Calculated properties

Q: What does DFT-r2SCAN give for AlGaTa4C2 (P-6m2)?
A: The shear modulus is 126 GPa, the Young's modulus is 315 GPa, the Poisson ratio is 0.25, the density is 12.3 g/cm³, the hydrostatic bulk modulus is 210 GPa and the universal anisotropy index is 0.20.

Task: estimate the r2SCAN+U result for FeMgCuLaO6 (Pc).
Answer: net moment 0.00 μB/atom

Task: estimate the DFT-r2SCAN result for CaTl2F4 (I4/mmm).
Answer: energy above hull 61 meV/atom, cohesive energy 4.23 eV/atom, density 6.47 g/cm³ and formation energy with spin-orbit coupling -2.778 eV/atom

Task: estimate the DFT-r2SCAN result for FeMnLa3S7 (P63).
Answer: shear modulus 29.2 GPa, Young's modulus 75.4 GPa, Poisson ratio 0.29, density 4.55 g/cm³, hydrostatic bulk modulus 59.3 GPa and universal anisotropy index 0.52

Task: estimate the DFT-r2SCAN result for BiPdMg4 (C2/c).
Answer: plasma frequency 3.47 eV, rms Fermi velocity 5.73 ×10⁵ m/s, resistivity times mean free path 25.6 ×10⁻¹⁶ Ω m², lowest plasma frequency 2.85 eV, highest plasma frequency 4.19 eV and resistivity times mean free path along best axis 20.0 ×10⁻¹⁶ Ω m²

Task: estimate the r2SCAN+U result for NbCrCa2O6 (I4/m).
Answer: volume 11.5 Å³/atom

Q: What does r2SCAN+rVV10 give for CsTl2AsCl6 (R-3)?
A: The energy above hull is 87 meV/atom, the cohesive energy is 2.91 eV/atom, the density is 4.21 g/cm³ and the formation energy with spin-orbit coupling is -1.235 eV/atom.

Task: estimate the DFT-r2SCAN result for NbCoTlSe3 (P21/m).
Answer: sizes of spin moments (with spin-orbit coupling, Co) 1.66 μB and sizes of spin moments (with spin-orbit coupling, Nb) 0.46 μB

Q: What does DFT-r2SCAN give for GaRu3Sc3Ge2 (P-62m) (remark: metallic, and in good metals electrons carry most of the heat)?
A: The bulk over shear modulus is 1.85, the longitudinal sound speed is 6.03 km/s, the transverse sound speed is 3.38 km/s, the mean sound speed is 3.76 km/s, the Debye temperature is 444 K and the minimum lattice thermal conductivity is 1.1 W/(m K).

Task: estimate the DFT-r2SCAN result for AlCuCoHf (P-3m1).
Answer: quadrupole coupling size (Co) 37.2 MHz, highest NQR line (Co) 7.92 MHz, field gradient Vzz (Cu) -2.58 ×10²¹ V/m², field gradient's asymmetry (Cu) 0.07, quadrupole coupling size (Cu) 13.7 MHz and highest NQR line (Cu) 6.87 MHz

Task: estimate the DFT-r2SCAN result for Ga4IrRh3Ca2 (P-4m2).
Answer: electrons per atom (filled shells, Ga 4p) 2.2 and band centre from the Fermi level (filled shells, Ga 4p) -3.07 eV

Task: estimate the r2SCAN+rVV10 result for DyPbCsI6 (P312).
Answer: mean electron mass 3.10 m_e

Task: estimate the DFT-r2SCAN result for PdCu2LiCl6 (P1).
Answer: site moments (Pd) 0.03 μB

Q: What does r2SCAN+rVV10 give for C18H20N2NiO4 (P-1)?
A: The bulk modulus is 13 GPa.

Task: estimate the r2SCAN+rVV10 result for La4SbAsTe2 (P2/m).
Answer: states at the Fermi level per eV per atom of its element (Te 5s) 0.002 and states at the Fermi level per eV per atom of its element (Te 5p) 0.069

Q: What does DFT-r2SCAN give for PrPt2 (Fd-3m)?
A: The nearest neighbours (Pt–Pt) is 2.75 Å and the nearest neighbours (Pr–Pt) is 3.23 Å.

Task: estimate the r2SCAN+U result for GaAu2NiO6 (C2/c).
Answer: electron mass (along b) 2.1 m_e, electron mass (at 7° from the normal to the ab plane) 2.8 m_e and electron mass (at 7° from a) 4.5 m_e

Q: What does DFT-r2SCAN give for Al13Cr4Ge4 (F-43m)?
A: The electrons per atom (filled shells, Ge 4p) is 2.9 and the band centre from the Fermi level (filled shells, Ge 4p) is -4.28 eV.

Q: What does DFT-r2SCAN give for VEu2SbO7 (Ima2)?
A: The volume is 12.7 Å³/atom.

Task: estimate the r2SCAN+U result for MnNa2F5 (P21/c).
Answer: nearest neighbours (Mn–F) 1.84 Å and nearest neighbours (Na–F) 2.24 Å

Q: What does r2SCAN+U give for SmMnO3 (Pnma)?
A: The electron density of states mass is 1.9 m_e, the effective density of conduction states at 300 K is 6.6e+19 per cm³, the distance to the next conduction band of its spin is 0.81 eV, the distance to the conduction bottom of the other spin is 1.97 eV, the hole mass is 2.6 m_e and the hole density of states mass is 2.8 m_e.

Task: estimate the DFT-r2SCAN result for ScTiCu4GaAl (P4/mmm).
Answer: colour CIELAB (L*) 69, colour CIELAB (a*) 7, colour CIELAB (b*) -2 and colour CIELAB (C*) 7

Q: What does DFT-HSE06 give for TiLaTeO6 (P312)?
A: The computed least direct gap is 0.98 eV.

Task: estimate the DFT-r2SCAN result for PtZr2Sc (Immm).
Answer: computed band gap 0.00 eV